Computed values

## SnPbTe2 [R3m], -2.4% [1-100] uniaxial strain
HSE06 results
average strain perpendicular to the loading direction: 0.847 %

## Cr2LaSi2C [P4/mmm], +0.5% [001] uniaxial strain
r2SCAN results
average strain perpendicular to the loading direction: -0.077 %